Simulation summary

According to r2SCAN+U+rVV10, MnAl2I8 (space group C2/m, #12) has a 3d orbital population per Mn atom (occupied states) of 5.3, an occupied Mn 3d band center relative to the valence band maximum of -3.82 eV, a 3p orbital population per Al atom (occupied states) of 1.8, a 5p orbital population per I atom (occupied states) of 5.3 and an occupied I 5p band center relative to the valence band maximum of -1.58 eV.
According to DFT (r2SCAN), SrAuIn4 (space group Cmcm, #63) has a 5d orbital population per Au atom (occupied states) of 9.6, a normalized first moment of the occupied Au 5d projected density of states about EF of -5.34 eV, a 5s orbital population per In atom (occupied states) of 1.3, a normalized first moment of the occupied In 5s projected density of states about EF of -5.40 eV, a 5p orbital population per In atom (occupied states) of 2.2 and a normalized first moment of the occupied In 5p projected density of states about EF of -3.10 eV.